{"formula": "amorphous SiO₂ with 4.1 OH/nm²", "case": "gain peak (mostly the O-H stretch of weakly hydrogen-bonded OH bonded to Si) in the infrared difference spectrum (after less before, reacting groups only, field normal to the surface, 20 cm-1 line width) of the step O-H* + SiH2I2 → O-SiH2I* + HI, cell covering 1.5 square nanometres", "xc": "r2SCAN+rVV10", "remark": "not checked against measurements; one small patch, and a learned potential made the glass; the product may have lower forms", "increase in infrared intensity per cell (equivalent single line of the same height) [km/mol]": 10}
{"formula": "OH-covered Cu₂O(100) (5.6 bridging OH per nm²), a model for native Cu oxide", "case": "reaction OH* + aniline → NHPh* + H2O, in-plane cell area 1.43 nm², pressure of the gas 10 Pa", "xc": "transition-state theory on rev-vdW-DF2//r2SCAN+rVV10", "remark": "this method missed its lab check on sticking probabilities", "log10 of the net turnover frequency in s⁻¹ at 150 °C, neglecting competing reactions": 0.7, "log10 of the net turnover frequency in s⁻¹ at 250 °C, neglecting competing reactions": 0.3, "log10 of the net turnover frequency in s⁻¹ at 350 °C, neglecting competing reactions": 0.2, "log10 of the net turnover frequency in s⁻¹ at 450 °C, neglecting competing reactions": 0.0}
{"formula": "gas-phase dissociative electron attachment e⁻ + SrMe2 → SrMe⁻ + CH3", "xc": "B2GP-PLYP-D3(BJ)//ωB97X-D3(BJ)", "remark": "not checked against measurements", "0 K thermochemical threshold energy [eV]": 1.03}
{"formula": "amorphous HfO₂ with 6.7 OH/nm²", "case": "bis(cyclopentadienyl)dimethylhafnium adsorbed on a full inhibitor layer of butanethiol (bound by BuSH + OH* → C4H9S* + H2O; 3.3 per nm²), cell footprint 1.19 nm²", "xc": "ωB97M-V//r2SCAN+rVV10", "remark": "not checked against measurements; one patch of a glass that a learned potential made", "ΔE_ads for the molecularly adsorbed state (negative = stable) [eV]": -0.87}
{"formula": "second activated complex formed when an aqueous HF₂⁻ ion cleaves the germanium–silicon bond of the SiGe model compound GeH(GeH₃)₂-SiH₃", "case": "3 further explicit waters, etchant at 1 mol/L, direct path with no adduct; at this point: Ge-O forms and 2 H transfers", "xc": "ωB97M-V/SMD//B3LYP-D4", "IAO-derived charge of the germanium center [e]": 0.61, "IAO charge q(Si) of the leaving atom [e]": -0.16, "Ge-O WBO (bond being formed)": 0.10}
{"formula": "V_O in a TaC(001)/m-HfO₂(001)/TaC(001) stack", "case": "monoclinic HfO₂ region, 6.3 Å away from the last atomic plane of the electrode at interface 2, bonded to 3×Hf, 7.5×10¹³ cm⁻²", "xc": "LAK", "remark": "one site in one model; not checked against measurements", "E_form (EF = electrode Fermi level, μ referenced to molecular O₂) [eV]": 6.40, "E_scav(O), this site → interstitial in the electrode interior (negative = exothermic) [eV]": 8.08, "ΔE(O at this site + existing V_C in electrode → O on the C site), negative if downhill [eV]": 3.74, "energy to move O from this site to the nearer interface (negative if favorable) [eV]": 1.42}
{"formula": "clean (111) surface of palladium", "case": "etch step CH3F(g) → CH3 (on 1 Pd) + F (on 3 Pd) (CH3F breaking its C-F bond), simulation cell with a 1.05 nm² cross-section parallel to the surface", "xc": "r2SCAN+rVV10", "remark": "not checked against measurements; r2SCAN+rVV10's magnetism here may be an artefact", "intrinsic barrier from the adsorbed state [eV]": 1.60, "apparent activation barrier relative to the separated reactants [eV]": 1.25, "Ea,rev [eV]": 1.57, "overall barrier (largest rise from any state to a later one) [eV]": 1.60}
{"formula": "one N atom filling a monovacancy 2.5 Å beneath the Mo(111) surface", "case": "nitrogen relaxes away from the ideal site", "xc": "RPBE on rescaled rev-vdW-DF2 geometries", "remark": "the same calculation in rev-vdW-DF2 missed its lab check on pure metals; metastable, as a structure with a displaced host atom lies lower", "energy change on replacing one molybdenum atom with nitrogen drawn from gaseous NH₃ less 3/2 H₂, the removed atom going to solid molybdenum [eV]": 2.59, "E_seg (vs. equivalent site 5.2 Å deep, negative when this site is preferred) [eV]": -0.25}
{"formula": "gaseous P(SiMe3)3", "xc": "PBE0-D3(BJ)", "P-Si bond length (central atom to ligand) [Å]": 2.252, "q(P) of the central atom, IAO [e]": -0.45, "Bader charge of the central P atom [e]": -1.80}
{"formula": "gaseous TaF5(C2H4)", "xc": "PBE0-D3(BJ)", "shortest Ta-F distance, centre to ligand [Å]": 1.834, "maximum Ta-F distance between the central atom and its ligands [Å]": 1.878, "Ta-C bond length (central atom to ligand) [Å]": 2.863, "q(Ta) of the central atom, IAO [e]": 2.22, "Bader charge of the central Ta atom [e]": 3.23}
{"formula": "palladium cluster (n = 6) on a bare TiN(111) substrate with an titanium-terminated surface", "case": "most favorable stacked or standing-up configuration", "xc": "DFT-PBEsol", "remark": "the slab's magnetism may be an artefact", "shortest Pd-Pd internuclear distance in the cluster [Å]": 2.62, "shortest distance to a surface Ti atom [Å]": 2.49, "net Bader charge of the cluster [e]": -3.99, "Hirshfeld net spin population N↑ − N↓ of the cluster [μ_B]": 0.0, "cluster–support adhesion energy, E_adh (gas-phase cluster fixed in the adsorbed geometry as reference, positive for binding) [eV]": 18.58}
{"formula": "fluorine interstitial (F_i) in amorphous In-Zn oxide with In:Zn = 1:5", "case": "site of a threefold-coordinated fluoride anion at charge -1, F–Zn distances of 1.95, 2.04 and 2.10 Å, Fermi energy at the conduction band edge, with respect to ½F₂", "xc": "hybrid DFT (HSE06)", "remark": "a learned potential made the glass; not checked against measurements; one site in one model", "defect formation energy, q = -1 [eV]": -2.59}
{"formula": "gaseous In(acac)3", "case": "from the crystal with space group P21/c, 4 formula units per primitive cell, hypothetical packing copied from the Cr analogue", "xc": "rev-vdW-DF2", "dipole moment μ [D]": 0.32, "In-O bond length (avg.) [Å]": 2.162}
{"formula": "reaction Ru(EtCp)(dmpd)* → Ru(dmpd)* + (EtCp)* on Ru(0001) precovered with 0.6 dmpd per nm²", "case": "1.59 nm² cell, dmpd: 2,4-dimethylpentadienyl", "xc": "optB88-vdW//rev-vdW-DF2", "remark": "the same calculation in rev-vdW-DF2 missed its lab check on clean surfaces' barriers; DFT didn't follow the whole path; the saddle is mainly another motion than the bond's breaking; it binds differently on the clean surface; the clean surface's value is doubtful", "transition-state energy relative to that on the clean surface, both referenced to the gas phase [eV]": 0.38}
{"formula": "bare NiAl(110)", "case": "In atom (bonded to 3 Cl, and to Ni of the surface) of intact adsorbed InCl3, coverage 1.08 per nm²", "xc": "RPBE ΔSCF on r2SCAN+rVV10 geometries", "remark": "not checked against measurements", "In 3d5/2 BE shift from In with 3 bonded Cl neighbors in InCl₃ vapor (WF of the adsorbate-free surface added) [eV]": -4.05}
{"formula": "In_W in free-standing monolayer 2H-WS₂", "xc": "r2SCAN+rVV10", "remark": "a lower bound, as the guest's own compounds aren't counted; not checked against measurements", "ΔHf(q = 0), W-rich, In referenced to its elemental solid [eV]": 5.04, "ΔHf(q = 0), S-rich, In referenced to its elemental solid [eV]": 2.49}
{"formula": "bilayer of GaSe-type In2SSe (Se-In-In-S from the bottom) on InSe sliding from AbbA BaaB to AbbA CbbC stacking", "case": "atomic planes listed from the bottom, A/B/C for anions, layers strained to share one in-plane unit cell", "xc": "HSE06-D3(BJ) on r2SCAN+rVV10 geometries", "remark": "not checked against measurements", "change in the vacuum-to-vacuum electric potential difference, top minus bottom [mV]": 0.1, "switchable 2D polarisation (half the magnitude of the change in vertical dipole per unit area) [pC/m]": 0.000}
{"formula": "an adlayer of atomic C on Ni/Si-terminated NiSi(010) (axes b < a < c)", "case": "1.16 nm² cell", "xc": "rev-vdW-DF2", "remark": "the surface itself rearranges; at best metastable in rev-vdW-DF2", "work function at a coverage of 12.1 per nm² [eV]": 4.87, "average QTAIM (Bader) charge per adsorbate at 12.1 nm⁻² [e]": -1.76, "work function at a coverage of 13.9 per nm² [eV]": 5.07, "average QTAIM (Bader) charge per adsorbate at 13.9 nm⁻² [e]": -1.73}
{"formula": "amorphous In-Ga oxide (In:Ga = 1:1)", "case": "O atom (bonded to 3 In and 1 Ga at 1.87 to 2.41 Å), defect-free, quenched sample 1", "xc": "HSE06 on r2SCAN geometries", "remark": "such values missed their lab check; a learned potential made the glass", "electric quadrupole coupling constant C_Q of the O-17 nucleus [MHz]": -2.25}
{"formula": "reduced-density amorphous InGaZnO₄ (ρ = 4.75 g cm⁻³)", "case": "O atom (bonded to 1 In, 1 Ga and 1 Zn at 1.80 to 2.10 Å), defect-free, melt-quenched sample 6", "xc": "r2SCAN with semicore states", "remark": "such values missed their lab check; a learned potential made the glass", "electric quadrupole coupling constant C_Q of the O-17 nucleus [MHz]": -4.30}
{"formula": "amorphous Si₃N₄ with areal densities of 4.3 × 10¹⁴ NH₂/cm² and 4.3 × 10¹⁴ NH/cm²", "case": "Si atom (bonded to 4 F, and to N of the surface) of intact adsorbed SiF4, adsorbate coverage of 0.86 per nm²", "xc": "r2SCAN ΔSCF on r2SCAN+rVV10 geometries", "remark": "its lab check passed, but had no case like this; one small patch, and a learned potential made the glass; the surface is metastable, as it has a lower form; at best metastable, as a reacted form is lower", "Si 2p3/2 core-level binding energy (CLBE, from the surface's pre-adsorption vacuum level, aligned to one measured peak) [eV]": 108.21, "EB(Si 2p3/2) − EB(substrate Si 2p3/2) [eV]": 2.98, "initial-state contribution to the substrate-referenced silicon 2p3/2 binding-energy shift [eV]": 1.65, "relaxation contribution to the Si 2p3/2 chemical shift with respect to the substrate peak [eV]": 1.33}
{"formula": "the gas-phase dissociation MoCl3(OtBu)⁺ → MoCl3⁺ + OtBu", "xc": "ωB97M-V//ωB97X-D3(BJ)", "remark": "not checked against measurements", "E_diss at 0 K [eV]": 4.64}
{"formula": "gaseous GaMe(OH)⁺", "case": "singlet, cation of: hydroxo(methyl)gallium", "xc": "ωB97X-D3(BJ)", "zero-point vibrational energy [eV]": 1.343, "lowest vibrational frequency in the harmonic approximation [cm⁻¹]": 90, "max. harmonic vib. freq. [cm⁻¹]": 3867}
{"formula": "initially bare Si0.5Ge0.5(100), with buckled dimers (p(2×2)), after adsorbing 6.5 HF per nm²", "case": "simulation cell with a 1.23 nm² cross-section parallel to the surface", "xc": "r2SCAN+rVV10", "remark": "a rebuilt layer, which a real surface needn't reach; one random arrangement of the alloy", "mean QTAIM (Bader) atomic charge in the starting surface, surface Si subsequently bonded to 1 added H [e]": 0.14, "avg. length of intact Si–Ge/Si–Si back bonds, before modification, surface Si binding 1 added H [Å]": 2.384, "average intact back-bond distance to Ge and Si on the modified surface, for surface Si coordinated by 1 added H [Å]": 2.359}
{"formula": "the gas-phase dissociation MgCl(NHtBu) → Mg(NHtBu) + Cl", "xc": "ωB97M-V//ωB97X-D3(BJ)", "remark": "not checked against measurements", "D_0 [eV]": 4.98}
{"formula": "purple plague", "sg": "Fm-3m, #225", "case": "diffusion of interstitial N, p(N₂) = 1 bar, dilute-solution approximation, compound formation neglected", "xc": "r2SCAN+rVV10 + harmonic transition-state theory on rescaled r2SCAN geometries and vibrations", "remark": "not checked against measurements", "log10 P (permeability in atoms/m/s, T = 100 °C)": -4.2, "log10 P (permeability in atoms/m/s, T = 400 °C)": 5.8, "log10 P (permeability in atoms/m/s, T = 800 °C)": 10.6}
{"formula": "gas-phase EI fragmentation Ag(C₂H₄) + e⁻ → [C₂H₄]⁺ + Ag + 2e⁻", "xc": "CCSD(T)//ωB97X-D3(BJ)", "remark": "not checked against measurements", "0 K thermochemical threshold energy [eV]": 10.56}
{"formula": "germanium", "sg": "Fd-3m, #227", "case": "constant hydrostatic P = −2 GPa, tension ∥ [100], other σij relaxed, σ and ε referenced to the state under P alone", "xc": "RPBE", "σ_true at 30% tensile strain [GPa]": 11.7, "σ_true at 32.5% tensile strain [GPa]": 11.3}
{"formula": "gas-phase DEA reaction BF₃ + e⁻ → BF₂ + F⁻", "xc": "B2GP-PLYP-D3(BJ)//ωB97X-D3(BJ)", "remark": "not checked against measurements", "0 K thermochemical threshold energy [eV]": 3.89}
{"formula": "rhombohedral bismuth telluride", "sg": "R-3m, #166", "case": "Cl interstitial", "xc": "r2SCAN+rVV10 with HSE06 band edges", "remark": "a lower state may be missing; this method missed its lab check", "highest stable charge state [e]": 1, "lowest stable defect charge state [e]": -1}
{"formula": "sinoite (disilicon dinitride oxide)", "case": "H interstitial complexed with a P-on-Si substitution, charge -2, C1 symmetry, local vibrational mode: the highest of 2, mainly a stretch of N-H", "xc": "DFT (r2SCAN)", "remark": "may depend on the cell's size and k-points", "mode kinetic energy fraction on the defect H": 0.91, "normalized kinetic energy distribution (KED) weight in the mode for a neighboring N atom 1.07 Å away from the defect's H": 0.08}
{"formula": "gas-phase electron-impact dissociative ionization e + MoF₅(OH) → MoF₅⁺ + OH + 2e", "xc": "B2GP-PLYP-D3(BJ)//ωB97X-D3(BJ)", "remark": "not checked against measurements", "0 K thermochemical threshold energy [eV]": 12.91}